Computed values

Q: What does PET-MAD-S 1.6 (machine-learned potential) give for Ag1 Ga1 Se1 Te1 in I2_12_12_1?
A: The AgGaTe2–AgGaSe2 mixing energy (P-4m2 endmembers as reference) is 8.070 meV atom⁻¹.